DFT results

With HSE06, we obtain for monoclinic Mg₂Cd₄Zn₂PTe₇ (Cm) (close pair) a calculated widest gap near the Fermi level of 1.776 eV and a calculated gap between filled and empty levels of 0.000 eV.
With HSE06, we obtain for the Sb_As defect in rhombohedral AsP₃ (R3) (1 in 18) a calculated widest gap near the Fermi level of 1.708 eV and a calculated gap between filled and empty levels of 1.708 eV.
With HSE06, we obtain for the Se_S defect (next to 2 Th) in triclinic Cs₂ThH₂S₄ (P1̄) (1 in 16) (remark: doubtful: the cell isn't fully relaxed) a calculated widest gap near the Fermi level of 3.454 eV and a calculated gap between filled and empty levels of 3.454 eV.
With DD-r²SCANH, we obtain for the Se_Sn defect in cubic Sn₆SiO₈ (F4̄3m) (16.7% Se) (remark: doubtful: the cell's symmetry or starting geometry may have kept it from a lower structure) a calculated widest gap near the Fermi level of 2.213 eV and a calculated gap between filled and empty levels of 2.213 eV.
With DD-r²SCANH, we obtain for the Baᵢ (q = 0) defect in triclinic Na₂Ba₂UO₂S₄ (P1̄) (44-atom cell) (remark: doubtful) a calculated widest gap near the Fermi level of 2.245 eV.
Calculations on the As_Se defect (next to 1 Ca, 4 Mg and 1 Mn) in orthorhombic CaMg₂MnSe₄ (Fmmm) (1 in 16) with PBEsol yield a calculated widest gap near the Fermi level of 0.483 eV and a calculated gap between filled and empty levels of 0.101 eV.
With BEEF-vdW, we obtain for a neutral Al vacancy (site 4 of 4) in InGaAl4P6 (P3m1) (48-atom cell) (remark: doubtful: the moment doesn't fit the electron count, so bands are partly filled on this k-mesh) a calculated widest gap near the Fermi level of 1.132 eV and a calculated gap between filled and empty levels of 0.000 eV.
Calculations on the V_Zn (q = 0) defect (site 3 of 4) in trigonal Mg₄Zn₄S₇Se (P3m1) (48-atom cell) with r²SCAN yield a calculated widest gap near the Fermi level of 2.430 eV and a calculated gap between filled and empty levels of 0.000 eV.